First-principles data

The (021) surface of MnIn23As7TeSe24 (No. 8) was studied in r2SCAN+rVV10 (remark: perhaps lowered by a distortion), where its γ_surf equals 0.61 J m⁻².

Within r²SCAN, the (111) surface of Ir15Ga16 (No. 65) is found to have a γ_surf of 1.55 J m⁻².

The (0001) surface of Mg2PtIn (No. 194) was studied in r²SCAN, where its γ_surf equals 0.88 J m⁻².

Within r²SCAN, the (211) surface of LaPd2Ge (No. 62) (remark: perhaps lowered by a distortion) is found to have a γ_surf of 1.04 J m⁻².